Calculations on ZrSnS4 (P-4m2, no. 115) (-3% uniaxial strain parallel to [001]) with DFT-LDA yield a theoretical smallest direct gap of 0.893 eV.
Calculations on Mo2O2ICl7 (P1, no. 1) with vdW-DF2 yield a theoretical smallest direct gap of 0.558 eV.